DFT (r2SCAN) predicts that Pd substituting for Pt in Ir2Rh9Pt (space group P4/mmm) (1 in 4) has a lattice constant a of 3.816 Å, a lattice constant c of 11.47 Å, a mean distance from the doped site to its 12 nearest neighbours of 2.720 Å and a change in volume per atom of -0.066 %.

r2SCAN+rVV10 predicts that substitutional Cl on the Se site (Cl_Se) in CsGaSe2 (space group C2/c) (1 of 16 replaced) has a net spin moment of the cell of 1 μB and a largest spin moment on one atom of 0.252 μB.

DFT (r2SCAN) predicts that substitutional Zn on the Ni site (Zn_Ni) (site 1 of 5) in NbCrNi14 (space group P4/mmm) (1 of 28 replaced) (remark: doubtful) has a net spin moment of the cell of 13.47 μB.

DFT (PBEsol) gives the (010) surface of CsBF4 (space group Pnma) (8.7 Å film) a surface energy of 0.15 J/m2.

PET-MAD-S 1.6 (machine-learned potential) gives a (11-20)-oriented CsPo surface (space group P6_3/mmc) (9.3 Å slab) a surface energy of 0.24 J/m2.

DFT (r2SCAN) gives Mg substituting for Al (site 1 of 2) in GaAlP2 (space group Pmm2) (1 in 6) a lattice constant a of 3.878 Å, a lattice constant b of 11.64 Å, a lattice constant c of 5.503 Å, a mean distance from the doped site to its 4 nearest neighbours of 2.493 Å and a change in volume per atom of 1.367 %.

hybrid DFT (HSE06) predicts that Pb substituting for Ca in orthorhombic CaZrO3 (space group Pnma) (1 in 8) has a lattice constant a of 5.772 Å, a lattice constant b of 8.036 Å, a lattice constant c of 5.608 Å, a mean distance from the doped site to its 8 nearest neighbours of 2.700 Å and a change in volume per atom of 1.248 %.

DFT (r2SCAN) gives a (10-10)-oriented ZrCu2Sn surface (space group P6_3/mmc) (7.4 Å slab) a work function of 3.49 eV.

hybrid DFT (HSE06) gives a (010)-oriented Hf2Mo3Si4 surface (space group P2_1/c) (10.0 Å slab) (remark: doubtful: it includes the strain energy of another functional's geometry) a surface energy of 2.40 J/m2.

DFT (PBEsol) predicts that Mg5Rh6Sn (space group Cmmm) has an elastic Debye temperature of 413.7 K.

DFT (r2SCAN) predicts that Sc substituting for W in WRh3 (space group P63/mmc) (1 in 6) has a density of states within about 0.4 eV of the Fermi level of 0.649 states/eV per atom.

r2SCAN+SOC predicts that AgHg2AlSe4 (space group I-42m) has a hole mass (harmonic mean over directions) of 0.156 m_e.

DFT (PBEsol) gives a (100)-oriented Sr6MgAg surface (space group I4/mmm) (5.7 Å slab) (remark: doubtful) a density of states within about 0.2 eV of the Fermi level of 1.150 states/eV per atom.

MACE-MPA-0 (machine-learned potential) gives a neutral Zr vacancy (V_Zr) (site 4 of 5) in Mg3HfZr12 (space group P4/mmm) (32-atom supercell, elemental reference states) a formation energy of 2.14 eV.

rev-vdW-DF2 gives P substituting for S (next to 1 Mo and 2 Re) in NbMo2ReS8 (space group Pmm2) (1 in 16) a density of states within about 0.4 eV of the Fermi level of 0.294 states/eV per atom.

DFT (PBEsol) predicts that Hf2Mn3Fe (space group R-3m) has a lattice constant a of 4.822 Å and a lattice constant c of 12.11 Å.

DFT (r2SCAN) predicts that substitutional Hf on the Pd site (Hf_Pd) in Pd2In3 (space group P-3m1) (1 of 12 replaced) has a density of states within about 0.4 eV of the Fermi level of 0.325 states/eV per atom.

MACE-MPA-0 (machine-learned potential) gives LaSc3Al4O12 (space group Im-3m) (remark: doubtful: the cell and its end members may not have kept one structure) an energy of mixing from LaAlO3 and ScAlO3 in the Pm-3m structure of 14.20 meV/atom.

DFT (r2SCAN) gives a (0001) surface slab of MnPt2Ni9 (approx. thickness: 12 Å, orientation: {111} (parent cubic basis), substitution: Co for outermost Ni) a work function of 5.12 eV.

DFT (r2SCAN) predicts that neutral antisite P on the In sublattice (P_In) in InPO4 (space group I-4) (calculated in a cell of 30 atoms) has a calculated widest gap near the Fermi level of 3.462 eV and a calculated gap between filled and empty levels of 3.462 eV. In experiments on undoped InPO4 (Cmcm), the band gap is 3.8 eV.

DFT (r2SCAN) predicts that a neutral Cu-on-Mg antisite in Mg2Pd3Cu3 (space group Pmmm) (32-atom cell, from the pure elements) has a formation energy of 1.17 eV.

DFT (r2SCAN) predicts that Sr3HfFeRuO9 (space group P3m1) (remark: doubtful: the cell and its end members may not have kept one structure) has an energy of mixing from Sr3HfFe2O9 and Sr3HfRu2O9 in the P-3m1 structure of 35.28 meV/atom.

DFT (r2SCAN) gives a neutral Zn interstitial in LaCo2Zn5 (space group Immm) (32-atom cell) a density of states within about 0.4 eV of the Fermi level of 0.624 states/eV per atom.

SOGGA predicts that CoAlGe (space group P4/nmm) has a net magnetic moment of 0.15 μB/atom.

DFT-LDA predicts that a (110)-oriented CuInSn surface (space group F-43m) (13.4 Å slab) has a work function of 4.34 eV.

HISS predicts that a (11-20)-oriented HgZn3S3Se surface (space group R3m) (9.8 Å slab) has an electron affinity of 3.83 eV.

hybrid DFT (HSE06) predicts that a neutral Au vacancy in AuCuIn4 (space group P4/mmm) (24-atom cell) has a density of states within about 0.4 eV of the Fermi level of 0.310 states/eV per atom.

r2SCAN-L gives substitutional Lu on the Ti site (Lu_Ti) in AlB2-type TiB2 (space group P6/mmm) (1 of 8 replaced) a density of states within about 0.4 eV of the Fermi level of 0.141 states/eV per atom.

r2SCAN+D3(BJ)-ATM predicts that a neutral Sb vacancy (V_Sb) (next to 1 Ga and 3 In) in In4GaAs3Sb2 (space group Cm) (30-atom supercell, elemental reference states) (remark: doubtful: it includes the strain energy of another functional's geometry) has a formation energy of 2.13 eV.

DFT (PBEsol) predicts that a (110) surface slab of Zr3NbPd2 (thickness ≈ 10 Å, indexed as {110} in the underlying cubic cell) has a lattice constant a of 4.767 Å, a lattice constant b of 9.770 Å, a mean distance to the nearest neighbour of 2.741 Å and a height between the outermost atoms of 7.481 Å.

DFT (r2SCAN) predicts that neutral antisite As on the Ni sublattice (As_Ni) in nickeline (NiAs) (space group P6_3/mmc) (calculated in a cell of 32 atoms) has a mean outward shift of the defect site's first shell of neighbours of 0.106 Å and a largest shift of a host atom of 0.140 Å.

HSE12s gives RaS2 (space group C2/c) a calculated band gap of 2.78 eV.